First-principles data

DFT-r2SCAN run on zinc blende GaAs, gallium-site ruthenium (Ru_Ga), μ_tot(q = +1) = 0 μB, μ_tot(q = 0) = 1 μB (remark: such barriers missed their lab check, and real ones can be far lower) finished: Marcus electron-capture barrier, q = +1 = 0.19 eV, classical barrier for hole capture at charge state 0 (configuration-coordinate diagram) = 0.30 eV, non-radiative hole-capture barrier by Marcus theory, starting from charge state 0 = 0.23 eV
ωB97X-D3(BJ) run on homogeneous gas-phase silylation step Pt(CH2CHCH2)2 + Si2H6 → Pt(CH2CHCH2)(SiH3) + SiH3CH2CHCH2 finished: TS entropy at 298 K and 1 bar relative to separated reactants (singlet pathway, step 1 of 2) = -172.3 J/(mol K), ΔZPE‡ relative to separated reactants (singlet path, step 1 of 2) = 7.1 kJ mol⁻¹
PBEsol (partly with r2SCAN force constants) + T-matrix and Boltzmann transport run on zinc-blende BP [F-43m], Sb on B's site, charge +1, 1 unpaired electron, no free-carrier scattering, 1e20 defects/cm³ (remark: the same calculation in r2SCAN missed its lab check on dopants that give free carriers; leaves out scattering by the defect's spin or reorientation; from a small supercell, whose images affect the defect strongly) finished: lattice thermal conductivity reduction at 300 K = 73 %, 1/κ_defective − 1/κ_pristine at 300 K = 5.4 m K/kW
rev-vdW-DF2 run on loss of one I atom from adsorbed SiH2I2 to the surface, forming SiH2I* and I*, on Si-terminated TiSi2 (C54) (111) (remark: it probably has a faster way to split) finished: Si-I bond length in the transition state (breaking bond) = 2.80 angstrom, TS imaginary mode frequency with a frozen slab (absolute value) = 86 1/cm, Q_ads^TS (Bader, net) = -0.21 e, ZPE correction to the forward barrier = -0.03 eV
r2SCAN-D4//ωB97X-D3(BJ) run on gaseous SnH2(OH), name: dihydrido(hydroxo)tin (remark: not checked against measurements) finished: first vertical ionization energy = 8.42 eV, adiabatic ionization energy (AIE) = 7.58 eV, vertical electron affinity EA_v = 1.29 eV, EA (adiabatic) = 1.99 eV, vertical detachment energy of the anion = 2.57 eV
rev-vdW-DF2 on r2SCAN+rVV10 geometries run on low-k organosilicate glass (SiCOH) with a 1:1 CH3:Si ratio (Si22C22O33H66 supercell), one triplet O2 molecule, closest guest–host pair O···H at 2.51 Å, in one cell's bottleneck centred 1.83 Å from the nearest atom of the glass without the guest (remark: not checked against measurements; the glass is a bond-switching model; the search can miss sites where the gas takes an electron or reacts; the top is approximate, as no saddle converged) finished: activation energy of permeability (peak of the lowest-barrier path across the glass, gas-phase reference) = 0.08 eV, migration barrier from the lowest-energy site to the highest saddle point on the most favorable path through the glass = 0.27 eV
r2SCAN+rVV10//rev-vdW-DF2 run on RhCl(CO)2* dissociation into RhCl(CO)* and CO* on Cl-precovered Rh(111) (3.0 Cl/nm²), cell cross-section 1.01 nm^2 (remark: this method puts whole depositions too far uphill; the slab's lower magnetic state isn't used) finished: reaction energy with each species adsorbed separately = -0.49 eV
PBE0-D3(BJ) run on gaseous [GaH2(SMe)]2 finished: molecular dipole = 0.04 D, HOMO level = -7.39 eV, calculated E_gap (HOMO-LUMO) = 6.84 eV, E_ZPVE = 283.6 kJ mol⁻¹, standard molar entropy at 298 K = 449 J/(mol K), harmonic wavenumber of the strongest infrared band = 1996 1/cm